DFT results

## reduced-density amorphous InGaZnO4 (ρ = 5.24 g cm⁻³), Ga atom (with a share of the trapped electrons; neighbours O at 1.90, 1.91 and 2.06 Å; nearest metal Zn at 2.42 Å; 3.3 Å from the defect) at interstitial H (charge -1; as a hydroxyl; nearest metals Ga at 2.5 Å, Ga at 2.7 Å, In at 2.7 Å, Ga at 3.3 Å and Zn at 3.3 Å)
DFT-r2SCAN results
remark: not checked against measurements; a learned potential made the glass; metals trap two of the electrons, and in HSE06 such forms are almost never as stable as charge +1; includes a lasting rearrangement of the glass; without the cell's charged background, about 0.2 eV higher per unit of positive charge; with the core hole its sign may differ
Ga 1s binding energy shift without final-state effects, relative to the Ga average in the defect-free film: 0.06 eV
initial-state Ga 1s core-level binding energy shift relative to the same atom in the defect-free structure: -0.12 eV